DFT results

Sr2RuPdN [#123] was studied in DFT-r2SCAN, where its mean Sr Bader volume equals 18.4 Å³, its mean Ru Bader volume equals 25.1 Å³, its mean Pd Bader volume equals 32.5 Å³ and its mean N Bader volume equals 12.8 Å³.
Rb2AgBiCl6 (rubidium silver bismuth chloride) [#87] was studied in r²SCAN+rVV10, where its bismuth electric field gradient (Vzz) equals 0.32 ×10²¹ V/m², its Bi quadrupolar asymmetry parameter ηQ equals 0.01, its absolute value of the nuclear quadrupole coupling constant of bismuth equals 3.23 MHz and its frequency of the uppermost Bi NQR line equals 0.539 MHz.
Within DFT-r2SCAN, NiSi2 (nickel disilicide) [#225] is found to have a R(450 nm) of 51 %, a R(550 nm) of 45 %, a R(633 nm) of 40 % and a R(650 nm) of 38 %.
Ti2CoGe2 [#12] was studied in DFT-r2SCAN, where its free-carrier plasma frequency equals 2.67 eV, its Fermi velocity vF (rms) equals 2.42 ×10⁵ m/s, its interconnect figure of merit ρλ equals 18.4 ×10⁻¹⁶ Ω m², its minimum plasma frequency equals 2.00 eV, its maximum Drude plasma frequency equals 2.96 eV and its ρλ product along the best axis equals 14.5 ×10⁻¹⁶ Ω m².
Within DFT-r2SCAN, Ag2AuGa [#123] is found to have a V/N of 17 A^3/atom.
Within r²SCAN+U, Tl3Mn2CrF9 [C2/m] is found to have a V/N of 15 A^3/atom.
Within r²SCAN+U, BiFeO(AsO4) [#2] is found to have an effective electron mass at 5° to the a direction of 0.80 m0, an electron effective mass m* along a direction tilted 11° from the reciprocal axis b* of 1.1 m0 and an electron effective mass at 13° from the normal to the ab plane of 3.2 m0.
Within r²SCAN+rVV10 shifted to the HSE06 gap, Rb2CuCl4 [P4/mmm] is found to have a static index of refraction (electronic only) of 1.63, an ion-clamped dielectric constant of 2.66, a n(589 nm) of 1.68, a Δn(λ → ∞) of 0.146, a Δn(589 nm) of 0.194 and a Vd of 12.
Within DFT-r2SCAN, SrCoNb2N4 [#63] is found to have a V/N of 12 A^3/atom.
Within DFT-r2SCAN, Na2AgRuF8 [#65] is found to have a total magnetic moment per atom of 0.0 μ_B/atom.
CaPd4AlSn2 [#166] was studied in DFT-r2SCAN, where its average Ca Bader charge equals 1.42 e, its average Pd Bader charge equals -0.98 e, its average Al Bader charge equals 1.82 e and its average Sn Bader charge equals 0.34 e.
LaMnGe3 [I4mm] was studied in DFT-r2SCAN, where its average La Bader charge equals 1.53 e, its average Mn Bader charge equals 0.26 e and its average Ge Bader charge equals -0.60 e.
C12H10Br2O6 [P21/c] was studied in r²SCAN+rVV10, where its C–H nearest-neighbor distance equals 1.09 Å, its C–O nearest-neighbor distance equals 1.21 Å, its C–C nearest-neighbor distance equals 1.34 Å and its C–Br nearest-neighbor distance equals 1.87 Å.
C22H14N4O4 [#2] was studied in r²SCAN+rVV10 shifted to the HSE06 gap, where its RI at 589 nm (vibration direction 42° from a) equals 1.56, its index of refraction at 589 nm for light polarized 27° from the c-axis equals 2.42 and its refractive index at 589 nm in a direction 37° from the b axis equals 3.70.
Zr2NiAl3 [#194] was studied in DFT-r2SCAN, where its R(450 nm) equals 49 %, its R(550 nm) equals 52 %, its R(633 nm) equals 53 % and its R(650 nm) equals 53 %.
Within DFT-r2SCAN, Fr2TlGdF6 [#225] is found to have an energy above the hull (EAH) of 4 meV/atom, a density ρ of 6.56 g/cm³ and a spin-orbit-corrected formation energy per atom of -3.250 eV atom⁻¹.
Sr5Bi3O12 [#2] was studied in DFT-r2SCAN, where its rigidity modulus equals 54.1 GPa, its Young's modulus equals 140 GPa, its Poisson's ratio σ equals 0.29, its density ρ equals 6.75 g/cm³, its K equals 111 GPa and its elastic anisotropy (universal index) equals 0.21.
Within DFT-r2SCAN, Ag3Au [#59] is found to have an average Ag Bader charge of 0.12 e and an average Au Bader charge of -0.36 e.
Within r²SCAN+rVV10, C12H24Cl2CuMn2N4O8 [#2] is found to have a C45 of 0.6 GPa, a C46 of -3.6 GPa and a C56 of -1.9 GPa.
(C6H4O2)(C6I2F4) [#2] was studied in r²SCAN+rVV10, where its hole effective mass mh* at 12° from [100] equals 2.0 m0, its effective mass of holes at 15° to the ac-plane normal equals 2.9 m0 and its valence-band hole effective mass at an angle of 2° to the reciprocal axis c* equals 14 m0.
Ba2PuAmO6 [#225] was studied in r²SCAN shifted to the HSE06 gap, where its static index of refraction (electronic only) equals 2.13, its ion-clamped dielectric constant equals 4.55, its n(589 nm) equals 2.25, its optical absorption edge at 1 μm⁻¹ (direct transitions only) equals 2.76 eV, its calculated offset of the absorption onset above the band gap equals 0.24 eV and its optical absorption edge at 10 μm⁻¹ (direct transitions only) equals 2.81 eV.
Within DFT-r2SCAN, SrPt3Ge2 [#191] is found to have a V/N of 19 A^3/atom.
Li4P2O7 [P-1] was studied in DFT-r2SCAN, where its effective mass of electrons equals 0.62 m0.
Within DFT-r2SCAN, Ba6Ag5Ge [#71] is found to have a germanium electric field gradient (Vzz) of 2.53 ×10²¹ V/m², a Ge quadrupolar asymmetry parameter ηQ of 0.69, an absolute value of the nuclear quadrupole coupling constant of germanium of 12.0 MHz and a frequency of the uppermost Ge NQR line of 1.92 MHz.